{"formula": "AlPdZr₂", "sg": "P4/mmm, no. 123", "case": "substitutional Ta on the Zr site (Ta_Zr), 1 in 16", "xc": "rev-vdW-DF2", "electronic density of states near the Fermi level (within about 0.4 eV) [states/eV per atom]": 0.738}
{"formula": "AuLa₂Ge", "sg": "P4/mmm, no. 123", "case": "substitutional Pt on the Au site (Pt_Au), 1 in 8", "xc": "HISS", "remark": "doubtful: it relaxed to a cell whose proportions differ from the given one's by over 8%", "electronic density of states near the Fermi level (within about 0.4 eV) [states/eV per atom]": 0.560}
{"formula": "Ti5Ge3", "sg": "P-31m", "case": "Ga substituting for Ge, 1 in 18", "xc": "DFT (LDA)", "electronic density of states near the Fermi level (within about 0.4 eV) [states/eV per atom]": 0.767}
{"formula": "MnCr₂Ti", "sg": "F4̄3m, no. 216", "case": "neutral Ti-site vacancy (V_Ti), 32-atom cell", "xc": "DFT-PBEsol", "electronic density of states near the Fermi level (within about 0.4 eV) [states/eV per atom]": 0.897, "degree of spin polarisation around EF [%]": -0.47, "largest single-site spin moment (m_max) [μ_B]": 0.300}
{"formula": "vanadium(IV) selenide", "sg": "P6̄m2, no. 187", "xc": "r2SCAN+D3(BJ)", "electronic density of states near the Fermi level (within about 0.4 eV) [states/eV per atom]": 0.226, "degree of spin polarisation around EF [%]": 26.03, "largest single-site spin moment (m_max) [μ_B]": 1.139}
{"formula": "ferrous molybdate", "sg": "F4̄3m, no. 216", "case": "substitutional As on the O site (As_O), 1 in 16", "xc": "hybrid DFT (HSE06)", "electronic density of states near the Fermi level (within about 0.4 eV) [states/eV per atom]": 0.001, "total magnetization of the cell [μ_B]": 17, "largest single-site spin moment (m_max) [μ_B]": 3.632}
{"formula": "AgTeF₆", "sg": "Fm3̄m, no. 225", "case": "neutral native F interstitial (Fᵢ), 32-atom cell", "xc": "DFT (LDA)", "electronic density of states near the Fermi level (within about 0.4 eV) [states/eV per atom]": 0.385}
{"formula": "ZrTa3Ir4Si4", "sg": "Pm", "case": "neutral Ir vacancy (site 3 of 4), 24-atom cell", "xc": "DFT-PBEsol", "electronic density of states near the Fermi level (within about 0.4 eV) [states/eV per atom]": 0.443}
{"formula": "V₂PdS₂Se₄", "sg": "C2/m, no. 12", "xc": "DFT (LDA)", "electronic density of states near the Fermi level (within about 0.4 eV) [states/eV per atom]": 0.329}
{"formula": "GaNiMgSr", "sg": "R3m, no. 160", "xc": "DFT (r2SCAN)", "electronic density of states near the Fermi level (within about 0.4 eV) [states/eV per atom]": 0.580}
{"formula": "NiInGe", "sg": "F4̄3m, no. 216", "case": "neutral In-site vacancy (V_In), 24-atom cell", "xc": "BEEF-vdW", "electronic density of states near the Fermi level (within about 0.4 eV) [states/eV per atom]": 0.487}
{"formula": "cubic Laves phase Co₂Ti", "case": "substitutional Sb on the Co site (Sb_Co), 1 in 16", "xc": "DFT-PBEsol", "electronic density of states near the Fermi level (within about 0.4 eV) [states/eV per atom]": 1.379}
{"formula": "Ru6NiAl7", "sg": "R-3", "xc": "HSE03", "electronic density of states near the Fermi level (within about 0.4 eV) [states/eV per atom]": 0.410}
{"formula": "Ni₂RuW", "sg": "I4̄m2, no. 119", "case": "substitutional Au on the Ru site (Au_Ru), 1 in 8", "xc": "r2SCAN+rVV10", "electronic density of states near the Fermi level (within about 0.4 eV) [states/eV per atom]": 0.848}
{"formula": "ZrMn4In", "sg": "F-43m", "case": "Nb substituting for Zr, 1 in 4", "xc": "hybrid DFT (HSE06)", "electronic density of states near the Fermi level (within about 0.4 eV) [states/eV per atom]": 0.357, "degree of spin polarisation around EF [%]": -29.76, "total magnetization of the cell [μ_B]": 58.22, "largest single-site spin moment (m_max) [μ_B]": 4.181}
{"formula": "CuAuSrGe₂", "sg": "I4̄m2, no. 119", "case": "substitutional Sn on the Ge site (Sn_Ge), 1 in 10", "xc": "optB88-vdW", "electronic density of states near the Fermi level (within about 0.4 eV) [states/eV per atom]": 0.326}
{"formula": "CoHfF6", "sg": "Fm-3m", "case": "neutral Co interstitial, 32-atom cell", "xc": "DFT (r2SCAN)", "electronic density of states near the Fermi level (within about 0.4 eV) [states/eV per atom]": 0.494, "degree of spin polarisation around EF [%]": -99.96, "total magnetization of the cell [μ_B]": 13, "largest single-site spin moment (m_max) [μ_B]": 2.444}
{"formula": "BiAg₁₄Au", "sg": "Amm2, no. 38", "case": "neutral Ag-site vacancy (V_Ag) (site 3 of 7), 32-atom cell", "xc": "HSE03", "electronic density of states near the Fermi level (within about 0.4 eV) [states/eV per atom]": 0.266}
{"formula": "Ir₃Mo", "sg": "P6₃/mmc, no. 194", "case": "substitutional Mn on the Ir site (Mn_Ir), 1 in 18", "xc": "DFT-PBEsol", "electronic density of states near the Fermi level (within about 0.4 eV) [states/eV per atom]": 0.575}
{"formula": "pentamolybdenum trisilicide", "sg": "C2/c, no. 15", "case": "substitutional C on the Si site (C_Si) (next to 8 Mo and 2 Si), 1 in 12", "xc": "DFT (r2SCAN)", "electronic density of states near the Fermi level (within about 0.4 eV) [states/eV per atom]": 0.648}
{"formula": "Al₅Mo", "sg": "P6₃22, no. 182", "case": "substitutional Nb on the Al site (Nb_Al) (site 2 of 3), 1 in 40", "xc": "r2SCAN+SOC", "electronic density of states near the Fermi level (within about 0.4 eV) [states/eV per atom]": 0.234}
{"formula": "Ni₄NbTi₃", "sg": "I4mm, no. 107", "xc": "DFT (r2SCAN)", "electronic density of states near the Fermi level (within about 0.4 eV) [states/eV per atom]": 0.915, "energy relative to the composition-weighted average of TiNi and NbNi in their P4/nmm forms [meV atom⁻¹]": -25.09}
{"formula": "TaWSSe3", "sg": "P3m1", "case": "neutral Ta vacancy (next to 6 Se), 36-atom cell", "xc": "v2-sregTM", "electronic density of states near the Fermi level (within about 0.4 eV) [states/eV per atom]": 0.321}
{"formula": "Pt₃RuLa₂P₄", "sg": "P4̄m2, no. 115", "xc": "DFT-PBEsol", "electronic density of states near the Fermi level (within about 0.4 eV) [states/eV per atom]": 0.460}
{"formula": "InSc₃N₂", "sg": "P6₃/mmc, no. 194", "case": "substitutional As on the N site (As_N), 1 in 12", "xc": "DFT-PBEsol", "remark": "doubtful", "electronic density of states near the Fermi level (within about 0.4 eV) [states/eV per atom]": 0.359}
{"formula": "Pt₂SSe₂Te", "sg": "Pm, no. 6", "case": "substitutional As on the Te site (As_Te) (site 2 of 2), 1 in 4", "xc": "rev-vdW-DF2", "electronic density of states near the Fermi level (within about 0.4 eV) [states/eV per atom]": 0.230}
{"formula": "GeBiGaTe₄", "sg": "C2/m, no. 12", "xc": "r2SCAN+rVV10", "electronic density of states near the Fermi level (within about 0.4 eV) [states/eV per atom]": 0.301}
{"formula": "HfFeCo4", "sg": "F-43m", "case": "neutral Co-on-Hf antisite, 24-atom cell", "xc": "DFT-PBEsol", "electronic density of states near the Fermi level (within about 0.4 eV) [states/eV per atom]": 1.191, "degree of spin polarisation around EF [%]": -57.46, "total magnetization of the cell [μ_B]": 34.21, "largest single-site spin moment (m_max) [μ_B]": 2.807}
{"formula": "Cu3Sn", "sg": "P63/mmc", "xc": "rMS-RPBEl", "electronic density of states near the Fermi level (within about 0.4 eV) [states/eV per atom]": 0.258}
{"formula": "Cu₂Nb", "sg": "P6₃/mmc, no. 194", "case": "neutral Cu-site vacancy (V_Cu) (site 2 of 2), 36-atom cell", "xc": "DFT-PBEsol", "electronic density of states near the Fermi level (within about 0.4 eV) [states/eV per atom]": 1.117}
{"formula": "Ca2VIr3", "sg": "P63/mmc", "xc": "MVS", "electronic density of states near the Fermi level (within about 0.4 eV) [states/eV per atom]": 0.601}
{"formula": "Nb2TiSiC4", "sg": "P3m1", "case": "Ta substituting for Nb (site 2 of 2), 1 in 8", "xc": "r2SCAN-L", "electronic density of states near the Fermi level (within about 0.4 eV) [states/eV per atom]": 0.433}